DFT results

compound & space group & theory & result \\
\hline
perovskite-type TbRh3B & - & r²SCAN & second-order elastic constant C11 363 GPa; second-order elastic constant C12 112 GPa; second-order elastic constant C44 75.5 GPa \\
CaBiCuS3 & P21/m & r²SCAN & second-order elastic constant C44 15.6 GPa; second-order elastic constant C55 23.7 GPa; second-order elastic constant C66 39.4 GPa; second-order elastic constant C15 -3.1 GPa; second-order elastic constant C25 -1.4 GPa; second-order elastic constant C35 -1.3 GPa \\
MgFeP2O7 & P-1 & r2SCAN+U & second-order elastic constant C24 4.0 GPa; second-order elastic constant C25 14.4 GPa; second-order elastic constant C26 14.7 GPa; second-order elastic constant C34 4.0 GPa; second-order elastic constant C35 1.3 GPa; second-order elastic constant C36 -9.1 GPa \\
CaRu2GeP & I4mm & r²SCAN & second-order elastic constant C11 247 GPa; second-order elastic constant C12 97.0 GPa; second-order elastic constant C13 72.6 GPa; second-order elastic constant C33 147 GPa; second-order elastic constant C44 63.9 GPa; second-order elastic constant C66 117 GPa \\
Pd3Au2Ga2 & C2/m & r²SCAN & second-order elastic constant C46 17.3 GPa \\
Y3Ga & Immm & r²SCAN & second-order elastic constant C44 29.4 GPa; second-order elastic constant C55 49.6 GPa; second-order elastic constant C66 43.6 GPa \\
Ba3Zn3Ga2 & Cmcm & r²SCAN & second-order elastic constant C11 55.2 GPa; second-order elastic constant C12 15.7 GPa; second-order elastic constant C13 24.1 GPa; second-order elastic constant C22 40.9 GPa; second-order elastic constant C23 17.3 GPa; second-order elastic constant C33 43.3 GPa \\
V3Ru5 & Cmmm & r²SCAN & second-order elastic constant C11 364 GPa; second-order elastic constant C12 243 GPa; second-order elastic constant C13 241 GPa; second-order elastic constant C22 394 GPa; second-order elastic constant C23 202 GPa; second-order elastic constant C33 406 GPa \\
Hf3Ni2Pd2As4 & Pm & r²SCAN & second-order elastic constant C11 197 GPa; second-order elastic constant C12 104 GPa; second-order elastic constant C13 94.2 GPa; second-order elastic constant C22 218 GPa; second-order elastic constant C23 113 GPa; second-order elastic constant C33 250 GPa \\
SrTi4(PO4)6 & R-3 & r²SCAN & second-order elastic constant C11 120 GPa; second-order elastic constant C12 6.0 GPa; second-order elastic constant C13 57.6 GPa; second-order elastic constant C33 177 GPa; second-order elastic constant C44 67.3 GPa; second-order elastic constant C14 -11.1 GPa \\
YRu4B4 & P42/n & r²SCAN & second-order elastic constant C16 6.0 GPa \\
orthorhombic lanthanum chromite & - & r2SCAN+U & second-order elastic constant C44 97.7 GPa; second-order elastic constant C55 110 GPa; second-order elastic constant C66 93.0 GPa \\
La4N2Se3 & C2/m & r2SCAN+rVV10 & second-order elastic constant C44 27.6 GPa; second-order elastic constant C55 16.2 GPa; second-order elastic constant C66 37.8 GPa; second-order elastic constant C15 13.5 GPa; second-order elastic constant C25 14.9 GPa; second-order elastic constant C35 17.8 GPa \\
Sc2Ni2BiSb & Pm & r²SCAN & second-order elastic constant C44 64.2 GPa; second-order elastic constant C55 63.9 GPa; second-order elastic constant C66 72.4 GPa; second-order elastic constant C15 -0.2 GPa; second-order elastic constant C25 0.0 GPa; second-order elastic constant C35 0.0 GPa \\
Sc3Si & Pnma & r²SCAN & second-order elastic constant C44 49.6 GPa; second-order elastic constant C55 44.4 GPa; second-order elastic constant C66 64.2 GPa \\
Pd6SnBi & P4/mmm & r²SCAN & second-order elastic constant C11 201 GPa; second-order elastic constant C12 122 GPa; second-order elastic constant C13 127 GPa; second-order elastic constant C33 201 GPa; second-order elastic constant C44 54.1 GPa; second-order elastic constant C66 52.9 GPa \\
InSiTe3 & C2/m & r2SCAN+rVV10 & second-order elastic constant C44 6.9 GPa; second-order elastic constant C55 6.3 GPa; second-order elastic constant C66 28.0 GPa; second-order elastic constant C15 2.4 GPa; second-order elastic constant C25 -2.3 GPa; second-order elastic constant C35 -0.1 GPa \\
V4Ru5Cu & P4/mmm & r²SCAN & second-order elastic constant C11 395 GPa; second-order elastic constant C12 205 GPa; second-order elastic constant C13 173 GPa; second-order elastic constant C33 387 GPa; second-order elastic constant C44 106 GPa; second-order elastic constant C66 133 GPa \\
Ba3Zn2Si2 & C2/m & r²SCAN & second-order elastic constant C46 -2.9 GPa \\
Zn7GaAl4 & P-3m1 & r²SCAN & second-order elastic constant C11 116 GPa; second-order elastic constant C12 53.3 GPa; second-order elastic constant C13 84.6 GPa; second-order elastic constant C33 107 GPa; second-order elastic constant C44 52.5 GPa; second-order elastic constant C14 -18.6 GPa \\
Nd(SO4)(OH) & P21/c & r²SCAN & second-order elastic constant C44 35.7 GPa; second-order elastic constant C55 63.9 GPa; second-order elastic constant C66 35.9 GPa; second-order elastic constant C15 -1.2 GPa; second-order elastic constant C25 7.3 GPa; second-order elastic constant C35 -6.4 GPa \\
Y5Co2Te2 & Cmcm & r2SCAN+rVV10 & second-order elastic constant C44 42.3 GPa; second-order elastic constant C55 32.3 GPa; second-order elastic constant C66 43.7 GPa \\
BaCaCoN2 & C2/m & r²SCAN & second-order elastic constant C11 129 GPa; second-order elastic constant C12 31.8 GPa; second-order elastic constant C13 24.0 GPa; second-order elastic constant C22 115 GPa; second-order elastic constant C23 53.2 GPa; second-order elastic constant C33 74.0 GPa \\
Cd2Ge7O16 & P-4b2 & r²SCAN & second-order elastic constant C11 170 GPa; second-order elastic constant C12 124 GPa; second-order elastic constant C13 89.8 GPa; second-order elastic constant C33 238 GPa; second-order elastic constant C44 43.1 GPa; second-order elastic constant C66 43.9 GPa \\